DFT results

hybrid DFT (HSE06) predicts that the (100) surface of Rh2In5 (C2/m) (13.2 Å film) has a work function Φ of 4.36 eV.
When WO2 (P21/c) is measured, the work function is 4.95 eV. DFT (r2SCAN) gives the (101) face of rutile tungsten(IV) oxide (P4_2/mnm, tetragonal) (t_film = 7.1 Å) a work function Φ of 3.91 eV.
DFT-PBEsol gives the (10-10) surface of ScCu3Ga2 (P63/mmc) (10.7 Å film) a work function Φ of 4.63 eV.
DFT-PBEsol predicts that the (100) face of orthorhombic LaAuAl (Imm2, orthorhombic) (t_film = 4.6 Å) has a work function Φ of 3.43 eV.
BEEF-vdW predicts that the (10-10) face of hexagonal ScNiSn (P-62m, hexagonal) (t_film = 6.2 Å) has a work function Φ of 3.88 eV.
AM05 gives the (11-20) face of hexagonal Hf2CBi (P6_3/mmc, hexagonal) (t_film = 8.5 Å) a work function Φ of 3.71 eV.
DFT-PBEsol gives a (100) thin film of Pt2Al (film thickness ~11 Å) a work function Φ of 4.74 eV.
DFT-PBEsol predicts that the (110) face of tetragonal BaSr4Ca (P4/mmm, tetragonal) (t_film = 10.0 Å) (remark: doubtful: the cells may differ in a second way, such as a distortion that only some of them made, so their differences needn't come from the stated change) has a work function Φ of 2.56 eV.
HISS predicts that the (11-20) face of rhombohedral Ba2PtCu (R3m, rhombohedral) (t_film = 8.9 Å) has a work function Φ of 2.50 eV.
DFT (r2SCAN) gives the (11-20) face of rhombohedral CoPt2Pd (R-3m, rhombohedral) (t_film = 4.1 Å) a work function Φ of 4.73 eV.
r2SCAN+SOC predicts that the (311) surface of NbIr3 (Pm-3m) (7.0 Å film) has a work function Φ of 4.68 eV.
hybrid DFT (HSE06) predicts that the (11-20) face of hexagonal MgHf4InN2 (P-6m2, hexagonal) (t_film = 8.0 Å) has a work function Φ of 3.33 eV.
hybrid DFT (HSE06) predicts that a (100) film of Ta4Co5 (about 12 Å thick ({110} on the underlying cubic axes)) has a work function Φ of 3.75 eV.
DFT-PBEsol predicts that the (10-10) face of rhombohedral Ta2NbP3 (R32, rhombohedral) (t_film = 4.9 Å) has a work function Φ of 4.41 eV.
DFT (r2SCAN) gives the (11-20) face of rhombohedral CoNi3 (R-3m, rhombohedral) (t_film = 7.3 Å) a work function Φ of 4.22 eV.
hybrid DFT (HSE06) predicts that a (001) thin film of calcium ruthenium trioxide (≈8 Å thick, O → Se substitution at the outermost O sites) (remark: doubtful) has a work function Φ of 4.89 eV.